Computed values

Compound; System; Functional; Shortest adsorbate-to-substrate N–Ir bond distance [Å]; N–H bond distance in the adsorbate [Å]; Internal N-N bond length of the adsorbate [Å]
N2H4 adsorbed on NH-precovered Ir(211) with 9.1 NH per nm²; in-plane cell area 1.09 nm²; rev-vdW-DF2; 2.15; 1.03; 1.45